Computed values

| crystal | system | theory | remark | energy relative to the polar Pca21 phase [meV per formula unit] |
|---|---|---|---|---|
| m-Hf0.5Zr0.5O2 (space group P21/c) with substitutional Gd at 6.25% and Ge at 3.12% of cation sites plus charge-compensating vacancies at 1.56% of O sites | relaxed lattice parameters and positions (zero stress), one Zr15Hf14Gd2GeO63 SQS, no configurational averaging | DFT-PBEsol | not checked against measurements | -42.3 |
| indium and tantalum co-doped o-ZrO2 (Pbcn), dopant contents 12.5% In and 12.5% Ta of cation sites | relaxed lattice parameters and positions (zero stress), one Zr24In4Ta4O64 SQS, no configurational averaging | DFT-PBEsol | not checked against measurements | 53.5 |
| antipolar orthorhombic Pbca HfO2 with an aluminum cation fraction of 6.25% and a compensating oxygen-vacancy concentration of 1.56% of O sites | relaxed lattice parameters and positions (zero stress), one Hf30Al2O63 SQS, no configurational averaging | DFT-PBEsol | not checked against measurements | -0.9 |
| Ce-substituted Hf0.5Zr0.5O2 with the tetragonal P42/nmc structure and an Ce cation fraction of 3.12% | relaxed lattice parameters and positions (zero stress), one Zr16Hf15CeO64 SQS, no configurational averaging | DFT (LDA) | the same calculation in r2SCAN+rVV10 missed its lab check | 30.0 |
| ZrO2 + 6.25 at.% Te (cation basis), orthorhombic Pbca, antipolar | relaxed lattice parameters and positions (zero stress), one Zr30Te2O64 SQS, no configurational averaging | DFT-PBEsol | not checked against measurements | -3.0 |
| ZrO2:Ga,F (antipolar Pbca, Ga = 12.5% of cations, F = 6.25% of anions) | relaxed lattice parameters and positions (zero stress), one Zr28Ga4O60F4 SQS, no configurational averaging | r²SCAN+rVV10 | not checked against measurements | 12.6 |
| antipolar orthorhombic Pbca Hf0.5Zr0.5O2 with a zinc cation fraction of 3.12% and a compensating oxygen-vacancy concentration of 1.56% of O sites | relaxed lattice parameters and positions (zero stress), one Zr16Hf15ZnO63 SQS, no configurational averaging | HSE06 on r²SCAN+rVV10 geometries | not checked against measurements | -5.9 |
| antipolar orthorhombic (Pbca) HfO2 with Al on 12.5% of the cation sites, Ce on 6.25% of the cation sites and compensating vacancies on 3.12% of the O sites | stress-free, one quasi-random Hf26Al4Ce2O62 cell | DFT (LDA) | not checked against measurements | -18.2 |